First-principles data

a collision-limit estimate on PBE0-D3(BJ) with Lindemann falloff predicts that the gas-phase reaction CH2CHCCH → CHCHCCH + H (remark: not checked against measurements) has a log10 of the upper limit to the rate constant in s⁻¹ at 300 °C in 100 Pa of N2 of -24.8.
a collision-limit estimate on r2SCAN-D4//PBE0-D3(BJ) with Lindemann falloff predicts that the gas-phase reaction Ru(dmbd)(CO)3 → Ru(CO)3 + dmbd (dmbd: 2,3-dimethylbutadiene) (remark: not checked against measurements) has a log10 of the upper limit to the rate constant in s⁻¹ at 300 °C in 100 Pa of N2 of -4.8.
a collision-limit estimate on ωB97M(2)//PBE0-D3(BJ) with Lindemann falloff predicts that the gas-phase reaction CH3CH2OH → CH3CHOH + H (remark: not checked against measurements) has a log10 of the upper limit to the rate constant in s⁻¹ at 300 °C in 100 Pa of N2 of -18.8.
a collision-limit estimate on ωB97M-V//PBE0-D3(BJ) with Lindemann falloff predicts that the gas-phase reaction TiCl4 → TiCl3 + Cl (remark: not checked against measurements) has a log10 of the upper limit to the rate constant in s⁻¹ at 300 °C in 100 Pa of N2 of -15.8.
a collision-limit estimate on ωB97M(2)//PBE0-D3(BJ) with Lindemann falloff gives the gas-phase reaction cyclo[C(CH2CH3)(SiCl3)CHCHCHCH] → EtCp + SiCl3 (remark: not checked against measurements) a log10 of the upper limit to the rate constant in s⁻¹ at 300 °C in 100 Pa of N2 of -8.1.
a collision-limit estimate on ωB97M-V//PBE0-D3(BJ) with Lindemann falloff predicts that the gas-phase reaction WCl4 → WCl3 + Cl (remark: not checked against measurements) has a log10 of the upper limit to the rate constant in s⁻¹ at 300 °C in 100 Pa of N2 of -16.7.
transition-state theory on CCSD(T)//ωB97M-V with Lindemann falloff gives the gas-phase reaction Ru(CH2CHCH2)2(cod) → RuH(CH2CHCH2)(cod) + CH2CCH2 (cod: 1,5-cyclooctadiene) (remark: the same calculation in ωB97M-V missed its lab check on main-group rates; the saddle lies below the separated products; a bond opens before this saddle, over an unknown barrier) a log10 of the upper limit to the rate constant in s⁻¹ at 300 °C in 100 Pa of N2 of -1.5.
a collision-limit estimate on r2SCAN-D4//PBE0-D3(BJ) with Lindemann falloff gives the gas-phase reaction CH3CCC(CH3)O → CH3CCCO + CH3 (remark: not checked against measurements) a log10 of the upper limit to the rate constant in s⁻¹ at 300 °C in 100 Pa of N2 of -9.1.
a collision-limit estimate on CCSD(T)//PBE0-D3(BJ) with Lindemann falloff gives the gas-phase reaction SiBr3I → SiBr2I + Br (remark: not checked against measurements) a log10 of the upper limit to the rate constant in s⁻¹ at 300 °C in 100 Pa of N2 of -16.3.
a collision-limit estimate on ωB97M(2)//PBE0-D3(BJ) with Lindemann falloff gives the gas-phase reaction Al(C2H5)2(hfac) → Al(C2H5)2 + hfac (hfac: hexafluoroacetylacetonate) (remark: not checked against measurements) a log10 of the upper limit to the rate constant in s⁻¹ at 300 °C in 100 Pa of N2 of -31.6.
a collision-limit estimate on ωB97M-V//PBE0-D3(BJ) with Lindemann falloff gives the gas-phase reaction WOI4 → WOI3 + I (remark: not checked against measurements; unsure, as CCSD(T) disagrees) a log10 of the upper limit to the rate constant in s⁻¹ at 300 °C in 100 Pa of N2 of 5.0.
a collision-limit estimate on ωB97M(2)//PBE0-D3(BJ) with Lindemann falloff predicts that the gas-phase reaction RhCl(PF3)2 → RhCl(PF3) + PF3 (remark: not checked against measurements; spin-orbit coupling is treated only roughly; a ground state's spin is unsure; the products need a change of spin) has a log10 of the upper limit to the rate constant in s⁻¹ at 300 °C in 100 Pa of N2 of -0.7.